[r²SCAN+rVV10] 2×1-reconstructed Si(001) with rebonded SB steps, otherwise H-terminated, reaction SiH3Cl(g) → SiH2Cl* + H* (dissociative adsorption) at the two atoms of the upper terrace's last dimer (bare Si and bare Si), lateral cell area of 4.73 nm² (remark: not checked against measurements): adsorption energy before reaction (negative if bound) = -0.30 eV, reaction energy (from the separated reactants to the product) = -2.28 eV
[LAK on r²SCAN geometries] amorphous phase of In-Ga-Zn-O with 3:2:1 cation stoichiometry, O atom (bonded to 2 In and 1 Ga; 3.97 Å from the defect) at interstitial H (charge -1; as a hydroxyl; nearest metals In at 2.6 Å, Zn at 2.6 Å, In at 2.7 Å, Ga at 2.8 Å and Ga at 3.0 Å) (remark: such values missed their lab check; a learned potential made the glass; it may ionize in a larger cell; metals trap two of the electrons, and in HSE06 such forms are almost never as stable as charge +1): quadrupole coupling C_Q of ¹⁷O = 3.84 MHz
[r²SCAN+rVV10] Sr-doped polar orthorhombic (Pca2_1) Hf₀.₅Zr₀.₅O₂ with Sr on 3.12% of cation sites, compensating vacancies on 1.56% and uncompensated vacancies on 1.56% of the O sites, cell relaxed to zero stress, single Zr₁₆Hf₁₅SrO₆₂ SQS, all units switched together through Pbcm, oxygen penetrating the cation planes (remark: this method missed its lab check; real films switch at far lower fields): intrinsic coercive field from the path's steepest slope (forward) = 16.3 MV/cm, intrinsic coercive field from the path's steepest slope (backward) = 16.4 MV/cm
[r²SCAN ΔSCF] HfZrO4 (Pc), La on Zr's site next to Y on Zr's site, polar orthorhombic phase, Hf and Zr in alternate (001) planes, charge 0, atom: Y with 8 O at 2.11 to 3.06 Å, part of the defect (remark: such values missed their lab check, which had only other elements): core-level Y 3d binding-energy shift (relative to Y on Hf's site at charge -1) = 0.29 eV, initial-state part of the Y 3d shift (relative to Y on Hf's site at charge -1) = 0.29 eV, final-state (screening) part of the Y 3d shift (relative to Y on Hf's site at charge -1) = 0.00 eV
[optB88-vdW//rev-vdW-DF2] COH* → CO* + H* on the Si/Ti-terminated C54-TiSi₂(131) surface (lattice parameters a < b < c) (remark: the same calculation in rev-vdW-DF2 missed its lab check): activation barrier from the adsorbed reactant = 0.68 eV
[RPBE on rescaled r²SCAN geometries (VASP)] intermetallic Al₃Sc (Pm3̄m), ruthenium on a scandium site at a coherent twin boundary (CTB) on (111), mirror twin, relative to the corresponding bulk site (remark: not checked against measurements; the reference site may not be converged; a lower structure may be missing): site energy (0.0 Å from the fault's middle, beside 12 Al) = -0.033 eV, site energy (2.3 Å from the fault's middle, beside 12 Al) = -0.231 eV
[r²SCAN-D4/SMD//B3LYP-D4] aqueous cleavage of the Si-Si bond of Si(NH2)3-SiH3 (a cluster model of silicon-rich nitride) by water, +3 explicit H2O, pure H2O, associative, not the lowest path found (remark: this method missed its lab check): Gibbs energy barrier at 25 °C (largest rise from the reactants or any minimum reached first) = 74.3 kJ/mol
[LDA] ZrO₂ in the antipolar orthorhombic Pbca structure with a non-compensated O vacancy content of 3.12% (per O site), pseudomorphic to the polar phase's (111) plane biaxially strained by -2%, adopting its own minimum-energy orientation, Zr₃₂O₆₂ cell (remark: not checked against measurements): energy relative to the polar Pca21 film = -23.2 meV per formula unit
[ωB97M-V//ωB97X-D3(BJ)] the gas-phase protolysis Ti(CH3)2Cp2 + HI → Ti(CH3)Cp2I + CH4 (remark: this method missed its lab check on transition metals' reaction enthalpies): reaction enthalpy at 298 K = -181.1 kJ/mol, Gibbs energy of reaction at 100 °C and 1 bar = -179.2 kJ/mol, Gibbs energy of reaction at 200 °C and 1 bar = -178.2 kJ/mol, Gibbs energy of reaction at 300 °C and 1 bar = -176.8 kJ/mol, Gibbs energy of reaction at 400 °C and 1 bar = -175.3 kJ/mol
[r²SCAN+rVV10] low-cristobalite SiO₂(101) (single-silanol coverage: 4.9 nm⁻²), loss peak (mostly the rock of CH3 bonded to N; the higher in wavenumber of 2 such) in the infrared difference spectrum (after less before, reacting groups only, field normal to the surface, 20 cm-1 line width) of the step O-Hf(C5H5)(NMe2)(OH)* + H2O → O-Hf(C5H5)(OH)2* + HNMe2 (earlier: HfCp(NMe2)3 binds at O-H and loses NMe2 as HNMe2, then H2O replaces the grafted group's NMe2 with OH, releasing HNMe2), A_cell = 1.6 nm² (remark: such values missed their lab check in r2SCAN+rVV10; the product may have lower forms): harmonic wavenumber = 1275 cm-1
[HSE06] C-type Y₂O₃, nearest-neighbor V_Y–N_O pair, charge -1, spin 1/2, on the Y site with 6 O at a mean 2.28 Å, about C1 symmetry, nucleus: O with 1 N at 1.38 Å and 2 Y at 2.37 to 2.44 Å, 1.38 Å from the atom with the most spin (remark: this charge is never the stable one): net p spin on the atom (in its PAW sphere) = 0.163 electrons
[HISS] aluminum nitride AlN, point defect Be_Al, spin state with total moment 1 μB for defect charge 0 and 0 μB for defect charge -1 (remark: this method missed its lab check): transition level above valence band (0/-1) = 1.52 eV, transition level below conduction band (0/-1) = 5.09 eV
[ωB97M-V/C-PCM//B3LYP-D4] the aqueous cleavage of the In-P bond of In(OH)2(H2O)-PH2 (a cluster model of InP) by acid hydrolysis with H3O⁺, 1 further explicit water, etchant at 1 mol/L, hydrolysis (remark: this method missed its lab check; the change with temperature is unreliable; the metal has fewer neighbors than in many solids, so may react far more easily than its film; the metal may hold too few waters; with so few waters the barrier may be far off; ωB97M-V's barriers on metals are below measured ones): log10 of the Eyring rate per bond in s⁻¹ (80 °C, 1 mol/L of etchant) = -4.9, log10 of the Eyring rate per bond in s⁻¹ (160 °C, 1 mol/L of etchant) = -2.0
[HSE06] near-interface interstitial H atom in the Al₂O₃-on-In₀.₅Ga₀.₅As(110) stack, 0.1 Å into the In0.5Ga0.5As from interface 2, the lower (110) face of In0.5Ga0.5As against Al2O3, bonded to 1 As at charge +1, bonded to 1 Ga at charge -1 (remark: one site in one model; one charge is only metastable; its depth differs with its charge; this method missed its lab check): transition level above valence band of In0.5Ga0.5As (+1/0) = 1.20 eV, transition level below conduction band of In0.5Ga0.5As (+1/0) = -0.68 eV, transition level above valence band of amorphous Al2O3 (+1/0) = 4.47 eV, transition level below conduction band of amorphous Al2O3 (+1/0) = 0.97 eV, transition level above valence band of In0.5Ga0.5As (+1/-1) = 0.62 eV, transition level below conduction band of In0.5Ga0.5As (+1/-1) = -0.10 eV
[r²SCAN ΔSCF on r²SCAN+rVV10 geometries] bare w-ZnO(101̄0), surface Zn atom (bonded to 3 O, and to Cl of the adsorbate; 0.1 Å above the adsorbate-free surface's top heavy atom) beside reacted SiMe3Cl (split into C3H9Si (on O) and Cl (on Zn)), at a coverage of 0.75/nm² (remark: its lab check passed, but had no case like this; its calibration, in a metal, may not carry over; other products may be lower): core-level Zn 2p3/2 binding energy (from the vacuum level of the adsorbate-free surface, calibrated to one measured line) = 1027.13 eV
[PBEsol ΔSCF on r²SCAN+rVV10 geometries] a-HfO₂ (6.7 OH/nm²), C atom (bonded to 3 H and C) of intact adsorbed HNEtMe, at a coverage of 0.84/nm² (remark: its lab check passed, but had no case like this; one small patch, and a learned potential made the glass): core-level C 1s binding energy (from the vacuum level of the adsorbate-free surface, calibrated to one measured line) = 289.66 eV